| Compound | Symmetry | Case | Functional | Remark | Largest spin moment on one atom [μB] |
|---|---|---|---|---|---|
| Mn2Ga2Se5 | - | 2D form | HSEsol | not the ground state | 4.599 |
| Ba2SmCu3O6 | P4/mmm | Cl atom occupying an O lattice site (5-fold site), 1-in-24 replacement | MS-B86bl | - | 5.019 |
| Sr2CoReO6 | P21/c | neutral Re vacancy, 40-atom cell | r2SCAN meta-GGA | not the ground state | 2.857 |
| Fe2CoGe | F-43m | Li atom occupying a Ge lattice site, 1-in-8 replacement | DFT (PBEsol) | - | 2.666 |